DFT results

trigonal intermetallic Mg3IrCu2 [P-3m1], neutral vacancy on the Ir sublattice, 48-atom cell by HSEsol -> density of states within about 0.4 eV of the Fermi level 0.262 states/eV per atom